Calculated properties

rev-vdW-DF2//r2SCAN+rVV10 run on Ge(110) with H termination away from the reaction site, reaction Cl* + H* → HCl(g) (recombinative desorption) at two bonded surface atoms (Ge-Cl and Sn-H), 1.36 nm² surface cell (remark: r2SCAN+rVV10 missed its lab check on barriers) finished: activation barrier = 1.51 eV, reverse barrier (from the adsorbed products) = 0.43 eV
r2SCAN+rVV10 run on bare TiN(100), reaction RuCp2 → C10H9Ru* + H* (by C-H scission, on the surface's metal atoms; RuCp2 = bis(cyclopentadienyl)ruthenium) at a full inhibitor layer of 3-hexyne (bound by hexyne → C6H9* + ½ H2; 2.8 per nm²), 1.78 nm² cell (remark: not checked against measurements; a higher saddle may lie on the way; an unconfirmed saddle; its electronic state is in doubt) finished: activation barrier (from the adsorbed state) = 2.90 eV
r2SCAN+rVV10 run on clean GaAs(001) beta2(2x4), reaction H2S(g) → SH* + H* (dissociative adsorption) at the two atoms of one dimer (bare As and bare As), for a top dimer in a 2.55 nm² periodic cell (remark: this method missed its lab check on barriers; the saddle may be that of another motion) finished: activation barrier (from an intermediate) = 1.62 eV, transition-state energy (relative to the separated reactants) = 0.54 eV, reverse barrier (from an intermediate) = 1.03 eV
rev-vdW-DF2//r2SCAN+rVV10 run on hydrogen-covered silicon (001)-2×1 surface with its in-plane lattice parameter changed by −1.5%, reaction Si3H8(g) + H* → SiH3* + Si2H6(g) (exchange with a surface group; the molecule's Si atom gives one of its own H atoms to the leaving group, and takes the surface's) at a surface Si atom, 2.29 nm² surface cell (remark: not checked against measurements; a higher saddle may lie on the way) finished: activation barrier (from the adsorbed state) = 1.78 eV, transition-state energy (relative to the separated reactants) = 1.35 eV, reverse barrier (from the adsorbed products) = 1.92 eV, overall barrier (largest rise from any state to a later one, desorption included) = 1.78 eV
rev-vdW-DF2//r2SCAN+rVV10 run on otherwise unpassivated Ge(001)-(2×1), reaction SiH2* → SiH* + H* (decomposition of an adsorbed fragment; the group's H moves to a surface Ge atom that is two bonds from its site) bridging the two atoms of one dimer (Ge and Ge), 2.56 nm² surface cell (remark: r2SCAN+rVV10 missed its lab check on barriers) finished: activation barrier = 1.17 eV, reverse barrier = 0.94 eV
HSE06-D3(BJ)//r2SCAN+rVV10 run on amorphous HfO2 with 6.7 OH per nm², reaction O-[C4H12NSi]* + Hf(OtBu)4 → O-Hf(OtBu)3* + [C4H12NSi]OtBu (Hf(OtBu)4 = tetrakis(tert-butoxo)hafnium) at a full inhibitor layer of bis(dimethylamino)dimethylsilane (bound by SiMe2(NMe2)2 + H* → SiC4H12N* + C2H7N; 1.7 per nm²), 1.19 nm² cell (remark: not checked against measurements; crowded by its periodic images; from a constrained structure, not a true saddle; one patch of a glass that a learned potential made) finished: activation barrier (from the adsorbed state) = 2.67 eV
rev-vdW-DF2//r2SCAN+rVV10 run on amorphous SiO2 with 4.1 OH per nm², reaction O-Si(OEt)3* + H2O → O-Si(OH)(OEt)2* + EtOH (co-reactant's ligand exchange; following O-H* + Si(OEt)4 → O-Si(OEt)3* + EtOH; the grafted Si is bonded to one O of the surface), 1.45 nm² cell (remark: r2SCAN+rVV10 missed its lab check on barriers; a higher saddle may lie on the way; a lower path may exist; one patch of a glass that a learned potential made) finished: activation barrier (from the adsorbed state) = 1.06 eV, transition-state energy (relative to the separated reactants) = 0.60 eV, reverse barrier (from the adsorbed products) = 0.59 eV
r2SCAN on r2SCAN+rVV10 geometries run on amorphous SiOCN with 11% H (modelled as Si40O40N18C10H14), reaction Si-C + NH3 → Si-NH2 + H-C of one molecule with one Si-C bond, at the bond with the lowest transition state found (remark: barely checked against measurements; the glass is a bond-switching model; probably about 0.2 eV too low, to judge by coupled cluster on molecules; includes the molecule's move from another atom, where it may react more easily) finished: activation barrier (from the molecule's lowest state beside the bond) = 0.58 eV
rev-vdW-DF2//r2SCAN+rVV10 run on bare Si(001)-2×1 surface with one Sn atom buried just below the reaction site, reaction GeH4(g) → GeH3* + H* (dissociative adsorption) at the two atoms of one dimer (bare Si and bare Si), 2.36 nm² surface cell (remark: r2SCAN+rVV10 missed its lab check on barriers) finished: activation barrier (from the adsorbed state) = 0.34 eV, transition-state energy (relative to the separated reactants) = -0.02 eV, reverse barrier = 2.12 eV
rev-vdW-DF2//r2SCAN+rVV10 run on otherwise clean Si0.5Ge0.5(001)-2×1 with its in-plane lattice constant fixed to that of Si (strain −2.0%), reaction GeH2* → GeH* + H* (decomposition of an adsorbed fragment; the group's H moves to a surface Si atom that is two bonds from its site) bridging the two atoms of one dimer (Si and Si), 2.36 nm² surface cell (remark: r2SCAN+rVV10 missed its lab check on barriers; one random arrangement of the alloy) finished: activation barrier = 0.66 eV, reverse barrier = 0.87 eV
ωB97M-V//r2SCAN+rVV10 run on amorphous Si2N2O surface terminated with 1.7 NH2, 3.4 OH and 3.4 NH groups per nm², reaction N-H* + HfCp(NMe2)3 → N-Hf(C5H5)(NMe2)2* + HNMe2 (HfCp(NMe2)3 = (cyclopentadienyl)tris(dimethylamido)hafnium), 1.18 nm² supercell (remark: r2SCAN+rVV10 missed its lab check on barriers; a lower path may exist; its edge-sharing tetrahedra may be unusually reactive; one patch of a glass that a learned potential made; the slab has a lower form) finished: activation barrier (from the adsorbed state) = 0.61 eV, transition-state energy (relative to the separated reactants) = -0.42 eV
r2SCAN+rVV10 run on fluorinated α-Al2O3(0001), with 5.1 terminal F and 5.1 bridging F per nm², etch step *AlF2 + HF(g) → *AlF2-F + H (on 1 O) (HF splitting its H-F bond), 1.37 nm² surface cell (remark: not checked against measurements; a higher saddle may lie on the way) finished: activation barrier (from the adsorbed state) = 0.70 eV, transition-state energy (relative to the separated reactants) = -0.22 eV
r2SCAN+rVV10 run on borophosphosilicate glass with a 3:2:14 molar ratio of boron to phosphorus to silicon (model composition Si28B6P4O75), reaction P-O + H2O → P-OH + H-O of one molecule with one P-O bond, single site picked for low TS energy, d(P–O) = 1.58 Å, attacked P coordination 4 O, leaving O coordination 1 P + 1 Si, ∠P–O–Si = 131° (remark: barely checked against measurements; the glass is a bond-switching model; other bonds change too; probably about 0.2 eV too low, to judge by coupled cluster on molecules; the highest of 3 saddles; the H passes by way of another atom; includes the molecule's move from another atom, where it may react more easily; a higher saddle may lie on the way) finished: activation barrier (from the molecule's lowest state beside the bond) = 1.26 eV
optB88-vdW//r2SCAN+rVV10 run on amorphous Ta2O5 with 4.7 OH per nm², reaction C3H9OSi* + H* → C3H10OSi at a full inhibitor layer of (dimethylamino)trimethylsilane (bound by SiMe3(NMe2) + H* → SiC3H9* + C2H7N; 3.9 per nm²), 1.27 nm² cell (remark: r2SCAN+rVV10 missed its lab check on layers' densities and losses; one patch of a glass that a learned potential made; the slab has a lower form) finished: activation barrier = 1.14 eV, reaction energy (to the adsorbed products) = 0.50 eV, reaction energy (to the separated products) = 1.63 eV, desorption energy of the gaseous product = 1.13 eV
ωB97M-V//r2SCAN+rVV10 run on NH2/NH-terminated amorphous Si3N4 (4.3 NH2/nm², 4.3 NH/nm²), reaction N-H* + SiH3(NSi2H6) → N-SiH2(NSi2H6)* + H2, 1.16 nm² supercell (remark: r2SCAN+rVV10 missed its lab check on barriers; a lower path may exist; an unconfirmed saddle; its edge-sharing tetrahedra may be unusually reactive; one patch of a glass that a learned potential made; the slab has a lower form) finished: activation barrier (from the adsorbed state) = 1.23 eV, transition-state energy (relative to the separated reactants) = 0.45 eV
r2SCAN+rVV10 run on clean Cu(111) surface, reaction HfCp(NMe2)3 → Hf(C5H5)(NMe2)2* + NMe2* (HfCp(NMe2)3 = (cyclopentadienyl)tris(dimethylamido)hafnium), 0.88 nm² supercell (remark: this method missed its lab check on barriers; crowded by its periodic images) finished: activation barrier (from the adsorbed state) = 0.59 eV, transition-state energy (relative to the separated reactants) = -0.77 eV